Calculated properties

| compound | system | functional | remark | result |
|---|---|---|---|---|
| a-InZnO (In:Zn = 5:1) | O atom (of a hydroxyl; neighbours In at 2.24 Å (which has 6 O), In at 2.27 Å (6 O), In at 2.33 Å (6 O); H at 1.007 Å; 1.01 Å from the defect) at interstitial H (charge +1; as a hydroxyl; nearest metals Zn at 2.2 Å, In at 2.5 Å, In at 2.5 Å, Zn at 2.7 Å and In at 2.8 Å), 1 eV broadening applied, energy calibrant: measured ZnO peak | r2SCAN with half a core hole | such values missed their lab check; a learned potential made the glass | oxygen K-edge XAS onset (0.25 Mb cross-section threshold) 533.10 eV; center of mass of the O K-edge XAS spectrum between 528 and 548 eV 539.56 eV; O K-edge XAS peak position (1st of 3 peaks) 535.1 eV; photon energy of O K-edge absorption peak 2 of 3 537.6 eV; O K-edge absorption peak energy (3rd of 3 peaks) 540.3 eV |
| amorphous indium gallium zinc oxide with an atomic ratio of In:Ga:Zn = 1:4:1 | O atom (neighbours Ga at 1.97 Å (which has 5 O), Ga at 1.99 Å (6 O), In at 2.16 Å (6 O), In at 2.17 Å (6 O)), sample 4, generated by quenching, no defect introduced, smeared by 1 eV, energy axis anchored to the peak position measured for ZnO | r2SCAN with half a core hole | such values missed their lab check; a learned potential made the glass | oxygen K-edge XAS onset (0.25 Mb cross-section threshold) 532.03 eV; center of mass of the O K-edge XAS spectrum between 528 and 548 eV 539.43 eV; O K-edge XAS peak position (1st of 4 peaks) 533.5 eV; photon energy of O K-edge absorption peak 2 of 4 537.1 eV; O K-edge absorption peak energy (3rd of 4 peaks) 542.1 eV; O K-edge XAS peak position (4th of 4 peaks) 545.4 eV |
| InGaZnO4 (amorphous, low density, 5.24 g/cm³) | O atom (neighbours Ga at 1.85 Å (which has 5 O), Zn at 1.85 Å (4 O), In at 2.11 Å (5 O)), sample 7, generated by quenching, no defect introduced, smeared by 1 eV, energy axis anchored to the peak position measured for ZnO | r2SCAN with half a core hole | such values missed their lab check; a learned potential made the glass | oxygen K-edge XAS onset (0.25 Mb cross-section threshold) 532.71 eV; center of mass of the O K-edge XAS spectrum between 528 and 548 eV 538.72 eV; O K-edge XAS peak position (1st of 2 peaks) 536.9 eV; photon energy of O K-edge absorption peak 2 of 2 544.2 eV |
| a-InZnO (In:Zn = 1:2) | O atom (neighbours Zn at 1.91 Å (which has 4 O), Zn at 2.01 Å (5 O), Zn at 2.06 Å (4 O), In at 2.12 Å (6 O)), sample 7, generated by quenching, no defect introduced, smeared by 1 eV, energy axis anchored to the peak position measured for ZnO | LAK with a full core hole on r2SCAN geometries | such values missed their lab check; a learned potential made the glass | oxygen K-edge XAS onset (0.25 Mb cross-section threshold) 531.83 eV; center of mass of the O K-edge XAS spectrum between 528 and 548 eV 538.80 eV; O K-edge XAS peak position (1st of 5 peaks) 533.5 eV; photon energy of O K-edge absorption peak 2 of 5 535.5 eV; O K-edge absorption peak energy (3rd of 5 peaks) 537.1 eV; O K-edge XAS peak position (4th of 5 peaks) 543.4 eV |